First-principles data

GeTi₃C₃Sn (Pmmm) by r2SCAN => mean density of states in a window of roughly ±0.2 eV centred on EF 0.228 states/eV per atom
La2FeAlO6 (P4/mmm) by r2SCAN => mean density of states in a window of roughly ±0.2 eV centred on EF 0.236 states/eV per atom, electron spin polarization in an energy window around EF -53.80 %, maximum atom-resolved spin moment 2.186 μB